Computed values

Sn4S7Se [P1], neutral S vacancy (site 3 of 7), 24-atom cell
functional: HSE06@PBE
computed largest energy gap near the Fermi level: 1.152 eV
computed occupied-unoccupied gap: 1.152 eV

PdAu2 [Cmcm]
functional: EAM (force field)
V/N: 16.2 Å³ per atom

ordered W0.5Mo0.5N [Pmm2], neutral N vacancy defect (next to 4 Mo and 2 W), supercell of 32 atoms
functional: PBE
DOS within ~0.4 eV of EF: 0.466 states/eV per atom

Si2CGe [P3m1], neutral Ge vacancy defect (site 1 of 3), supercell of 36 atoms
functional: PBE
DOS within ~0.4 eV of EF: 0.180 states/eV per atom

Ga2TeSe [R3m], sheet, 3 layers
functional: PBEsol+D3
remark: doubtful
VBM depth below vacuum: 5.45 eV

rock-salt HfN [Fm-3m], (001) surface, 13.6 Å film
functional: r2SCAN
work function φ: 2.11 eV
expt.: HfN (Fm-3m): work function = 3.7 eV

tetragonal WSi2, neutral Si antisite on the W site, in-plane strain: -3.6% biaxial, plane: (001), cell size: 27 atoms, μ_W at the W-rich limit
functional: revTPSS
remark: doubtful: it includes the strain energy of another functional's geometry
formation enthalpy: 5.26 eV

Cs2TiGe3O9 [P6_3/m]
functional: HSE06
computed largest energy gap near the Fermi level: 4.647 eV
computed occupied-unoccupied gap: 4.647 eV